DFT results

[GGA-PBE] rutile VO2 (P42/mnm): net spin moment = 0.3 μB per atom